First-principles data

1. reaction 3 HfCpCl3(g) + 21/4 N2H4(g) → Hf3N4(s) + 3 CpH(g) + 3/2 H2(g) + 9/4 N2(g) + 9 HCl(g) + 2 NH3(g): optB88-vdW//rev-vdW-DF2 (remark: this method missed its lab check, putting depositions too far uphill) electronic contribution to the reaction energy 1.83 eV, free energy change of the reaction at 200 °C, 1 bar of each gas -5.59 eV, free energy change of the reaction at 300 °C, 1 bar of each gas -6.77 eV, free energy change of the reaction at 400 °C, 1 bar of each gas -7.95 eV
2. reaction MoOCl4(g) + 4/3 Al(CH3)3(g) → Mo(s) + 4/3 AlCl3(g) + CO(g) + 3/2 H2(g) + 3 CH3(g): RPBE//rev-vdW-DF2 (remark: this method missed its lab check, putting depositions too far uphill) electronic contribution to the reaction energy 3.85 eV, free energy change of the reaction at 200 °C, 1 bar of each gas 0.51 eV, free energy change of the reaction at 300 °C, 1 bar of each gas -0.07 eV, free energy change of the reaction at 400 °C, 1 bar of each gas -0.65 eV
3. reaction Ni(CH2CHCH2)Cp(g) + 3 SiH4(g) → NiSi2(s) + CpH(g) + SiH3CH2CHCH2(g) + 4 H2(g): r2SCAN+rVV10//rev-vdW-DF2 (remark: this method missed its lab check, putting depositions too far uphill) electronic contribution to the reaction energy -2.18 eV, free energy change of the reaction at 200 °C, 1 bar of each gas -3.28 eV, free energy change of the reaction at 300 °C, 1 bar of each gas -3.51 eV, free energy change of the reaction at 400 °C, 1 bar of each gas -3.74 eV
4. reaction 2 MoOCl4(g) + Si2H6(g) → MoSi2(s) + MoO2Cl2(g) + 3 Cl2(g) + 3 H2(g): RPBE//rev-vdW-DF2 (remark: this method missed its lab check, putting depositions too far uphill) electronic contribution to the reaction energy 4.53 eV, free energy change of the reaction at 200 °C, 1 bar of each gas 2.22 eV, free energy change of the reaction at 300 °C, 1 bar of each gas 1.78 eV, free energy change of the reaction at 400 °C, 1 bar of each gas 1.34 eV
5. reaction Rh(Me-amd)(CO)2(g) → Rh(s) + CH3NC(CH3)NCH2(g) + 2 CO(g) + 1/2 H2(g), Me-amd: N,N'-dimethylacetamidinate: RPBE//rev-vdW-DF2 (remark: this method missed its lab check, putting depositions too far uphill) electronic contribution to the reaction energy 2.40 eV, free energy change of the reaction at 200 °C, 1 bar of each gas 0.48 eV, free energy change of the reaction at 300 °C, 1 bar of each gas 0.14 eV, free energy change of the reaction at 400 °C, 1 bar of each gas -0.20 eV
6. reaction WOF4(g) + H2(g) + 4/3 NH3(g) → W(s) + 2/3 N2(g) + H2O(g) + 4 HF(g): rev-vdW-DF2 (remark: this method missed its lab check, putting depositions too far uphill) electronic contribution to the reaction energy 3.20 eV, free energy change of the reaction at 200 °C, 1 bar of each gas 1.65 eV, free energy change of the reaction at 300 °C, 1 bar of each gas 1.32 eV, free energy change of the reaction at 400 °C, 1 bar of each gas 1.00 eV
7. reaction Ru(EtCp)(dmpd)(g) + 29/2 O2(g) → Ru(s) + 14 CO2(g) + 9 H2(g) + H2O(g), dmpd: 2,4-dimethylpentadienyl: RPBE//rev-vdW-DF2 (remark: this method missed its lab check, putting depositions too far uphill) electronic contribution to the reaction energy -56.34 eV, free energy change of the reaction at 200 °C, 1 bar of each gas -62.23 eV, free energy change of the reaction at 300 °C, 1 bar of each gas -63.20 eV, free energy change of the reaction at 400 °C, 1 bar of each gas -64.20 eV
8. reaction Co(Me-amd)2(g) + 8/3 O3(g) → Co(s) + 4 CO2(g) + 4 HCN(g) + 7 H2(g), Me-amd: N,N'-dimethylacetamidinate: rev-vdW-DF2 (remark: this method missed its lab check, putting depositions too far uphill) electronic contribution to the reaction energy -12.77 eV, free energy change of the reaction at 200 °C, 1 bar of each gas -21.38 eV, free energy change of the reaction at 300 °C, 1 bar of each gas -22.85 eV, free energy change of the reaction at 400 °C, 1 bar of each gas -24.32 eV
9. reaction Ta(CH3)3Cl2(g) + (CH3)3CNH2(g) → TaN(s) + 5/4 CH2CCH2(g) + 13/4 CH4(g) + 2 HCl(g): rev-vdW-DF2 (remark: this method missed its lab check, putting depositions too far uphill) electronic contribution to the reaction energy 0.61 eV, free energy change of the reaction at 200 °C, 1 bar of each gas -2.46 eV, free energy change of the reaction at 300 °C, 1 bar of each gas -3.01 eV, free energy change of the reaction at 400 °C, 1 bar of each gas -3.55 eV
10. reaction Ti(CH3CH(CH3)O)4(g) + NH3(g) → TiN(s) + 3 CH3C(CH3)O(g) + CH3CH2CH3(g) + 3/2 H2(g) + H2O(g): r2SCAN+rVV10//rev-vdW-DF2 (remark: this method missed its lab check, putting depositions too far uphill) electronic contribution to the reaction energy 3.05 eV, free energy change of the reaction at 200 °C, 1 bar of each gas -0.84 eV, free energy change of the reaction at 300 °C, 1 bar of each gas -1.52 eV, free energy change of the reaction at 400 °C, 1 bar of each gas -2.20 eV
11. the reaction Ni(dmap)2(g) + 5 AlH3(N(CH3)3)(g) → NiAl3(s) + 2 AlH2(dmap)(g) + 5 N(CH3)3(g) + 11/2 H2(g), dmap: 1-dimethylamino-2-propoxide: optB88-vdW//rev-vdW-DF2 (remark: this method missed its lab check, putting depositions too far uphill) electronic contribution to the reaction energy -3.24 eV, free energy change of the reaction at 200 °C, 1 bar of each gas -7.50 eV, free energy change of the reaction at 300 °C, 1 bar of each gas -8.32 eV, free energy change of the reaction at 400 °C, 1 bar of each gas -9.15 eV
12. reaction Ti(N(CH3)2)4(g) + 2 SiH3CH3(g) → TiSi2(s) + 2 HN(CH3)2(g) + 2 CH3NCH2(g) + 2 H2(g) + 2 CH4(g): RPBE//rev-vdW-DF2 (remark: this method missed its lab check, putting depositions too far uphill) electronic contribution to the reaction energy 1.08 eV, free energy change of the reaction at 200 °C, 1 bar of each gas -2.03 eV, free energy change of the reaction at 300 °C, 1 bar of each gas -2.65 eV, free energy change of the reaction at 400 °C, 1 bar of each gas -3.27 eV
13. reaction Ni(EtCp)2(g) + Al(CH3)3(g) + 1/2 H2(g) → NiAl(s) + 2 cyclo[C(CHCH3)CHCHCHCH](g) + 3 CH4(g): r2SCAN+rVV10//rev-vdW-DF2 (remark: this method missed its lab check, putting depositions too far uphill) electronic contribution to the reaction energy -1.45 eV, free energy change of the reaction at 200 °C, 1 bar of each gas -2.89 eV, free energy change of the reaction at 300 °C, 1 bar of each gas -3.18 eV, free energy change of the reaction at 400 °C, 1 bar of each gas -3.46 eV
14. reaction 12 ScSi(s) + [Sc(N(CH3)2)3]2(g) → 8 ScH2(s) + 6 ScN(s) + 12 SiC(s) + 10 H2(g): r2SCAN+rVV10//rev-vdW-DF2 (remark: this method missed its lab check, putting depositions too far uphill) electronic contribution to the reaction energy -20.47 eV, free energy change of the reaction at 200 °C, 1 bar of each gas -27.03 eV, free energy change of the reaction at 300 °C, 1 bar of each gas -27.61 eV, free energy change of the reaction at 400 °C, 1 bar of each gas -28.22 eV
15. reaction Cu(hfac)2(g) + 2 Al(CH3)3(g) → Cu(s) + 2 Al(hfac)(CH3)2(g) + 2 CH3(g), hfac: hexafluoroacetylacetonate: r2SCAN+rVV10//rev-vdW-DF2 (remark: this method missed its lab check, putting depositions too far uphill) electronic contribution to the reaction energy -1.66 eV, free energy change of the reaction at 200 °C, 1 bar of each gas -2.34 eV, free energy change of the reaction at 300 °C, 1 bar of each gas -2.46 eV, free energy change of the reaction at 400 °C, 1 bar of each gas -2.58 eV
16. the reaction Ir(hfac)(CO)2(g) + 5 HCOOH(g) → Ir(s) + 2 CO2(g) + 10 CO(g) + 5/2 H2(g) + 6 HF(g), hfac: hexafluoroacetylacetonate: RPBE//rev-vdW-DF2 (remark: this method missed its lab check, putting depositions too far uphill) electronic contribution to the reaction energy 4.96 eV, free energy change of the reaction at 200 °C, 1 bar of each gas -6.52 eV, free energy change of the reaction at 300 °C, 1 bar of each gas -8.62 eV, free energy change of the reaction at 400 °C, 1 bar of each gas -10.73 eV
17. the reaction Pt(MeCp)(CH3)3(g) + 13 O2(g) → Pt(s) + 9 CO2(g) + 8 H2O(g): rev-vdW-DF2 (remark: this method missed its lab check, putting depositions too far uphill) electronic contribution to the reaction energy -54.99 eV, free energy change of the reaction at 200 °C, 1 bar of each gas -56.16 eV, free energy change of the reaction at 300 °C, 1 bar of each gas -56.48 eV, free energy change of the reaction at 400 °C, 1 bar of each gas -56.80 eV
18. reaction Ru(acac)3(g) + 2 Al(CH3)3(g) → RuAl(s) + Al(acac)(CH3)2(g) + 5/2 CHCCCH(g) + 4 CO(g) + 21/2 H2(g), acac: acetylacetonate: optB88-vdW//rev-vdW-DF2 (remark: this method missed its lab check, putting depositions too far uphill) electronic contribution to the reaction energy 15.25 eV, free energy change of the reaction at 200 °C, 1 bar of each gas 3.22 eV, free energy change of the reaction at 300 °C, 1 bar of each gas 1.22 eV, free energy change of the reaction at 400 °C, 1 bar of each gas -0.80 eV
19. reaction 2 MoBr4(g) + 8/3 (CH3)2NNH2(g) → Mo2N(s) + 8/3 CH3NCH2(g) + 5/6 N2(g) + 8 HBr(g): optB88-vdW//rev-vdW-DF2 (remark: this method missed its lab check, putting depositions too far uphill) electronic contribution to the reaction energy 2.39 eV, free energy change of the reaction at 200 °C, 1 bar of each gas -3.17 eV, free energy change of the reaction at 300 °C, 1 bar of each gas -4.09 eV, free energy change of the reaction at 400 °C, 1 bar of each gas -5.01 eV
20. reaction 11/8 Mo5Si3(s) + MoO2Cl2(g) → 21/8 Mo3Si(s) + SiO2(s) + 1/2 SiCl4(g): r2SCAN+rVV10//rev-vdW-DF2 (remark: this method missed its lab check, putting depositions too far uphill) electronic contribution to the reaction energy -4.50 eV, free energy change of the reaction at 200 °C, 1 bar of each gas -3.73 eV, free energy change of the reaction at 300 °C, 1 bar of each gas -3.59 eV, free energy change of the reaction at 400 °C, 1 bar of each gas -3.44 eV
21. reaction Zr(N(CH3)2)3Cp(g) + 3 SiH2I2(g) → ZrSi2(s) + CpH(g) + SiI4(g) + 3 CH3NCH2(g) + 3 H2(g) + 2 HI(g): RPBE//rev-vdW-DF2 (remark: this method missed its lab check, putting depositions too far uphill) electronic contribution to the reaction energy 4.50 eV, free energy change of the reaction at 200 °C, 1 bar of each gas 0.24 eV, free energy change of the reaction at 300 °C, 1 bar of each gas -0.52 eV, free energy change of the reaction at 400 °C, 1 bar of each gas -1.28 eV
22. reaction Ni(CH2CHCH2)2(g) → Ni(s) + 4/3 CH3CHCH2(g) + C2H2(g): optB88-vdW//rev-vdW-DF2 (remark: this method missed its lab check, putting depositions too far uphill) electronic contribution to the reaction energy 0.90 eV, free energy change of the reaction at 200 °C, 1 bar of each gas -0.26 eV, free energy change of the reaction at 300 °C, 1 bar of each gas -0.49 eV, free energy change of the reaction at 400 °C, 1 bar of each gas -0.71 eV
23. reaction 5 TiCpCl3(g) + 27 SiHCl3(g) → Ti5Si3(s) + 24 SiCl4(g) + 5 CpH(g) + 11 H2(g): RPBE//rev-vdW-DF2 (remark: this method missed its lab check, putting depositions too far uphill) electronic contribution to the reaction energy 7.79 eV, free energy change of the reaction at 200 °C, 1 bar of each gas 5.11 eV, free energy change of the reaction at 300 °C, 1 bar of each gas 4.64 eV, free energy change of the reaction at 400 °C, 1 bar of each gas 4.17 eV
24. reaction Mo5Si3(s) + MoBr4(g) → 2 Mo3Si(s) + SiBr4(g): RPBE//rev-vdW-DF2 (remark: this method missed its lab check, putting depositions too far uphill) electronic contribution to the reaction energy -1.00 eV, free energy change of the reaction at 200 °C, 1 bar of each gas -0.79 eV, free energy change of the reaction at 300 °C, 1 bar of each gas -0.75 eV, free energy change of the reaction at 400 °C, 1 bar of each gas -0.70 eV